rev-vdW-DF2 predicts that RhCdAuZn3 (#139) (remark: doubtful: it includes the strain energy of another functional's geometry) has an E_mix (ref. RhAu2Zn3 and RhCd2Zn3, both P4/mmm) of -17.08 meV atom⁻¹.